Calculated properties

molecular O2 at an interstitial site in a-InGaZnO4 with a reduced density of 5.24 g/cm³, void-adjacent site where it sits as triplet O2 in charge state 0, neither O bonded to a metal / HSE06 (remark: a learned potential made the glass; not checked against measurements, and a related check on crystals missed; one site in one model) / trap depth E_c − E_t (0/2−): 0.30 eV / trap depth E_c − E_t (0/−): 0.25 eV / trap depth E_c − E_t (−/2−): 0.35 eV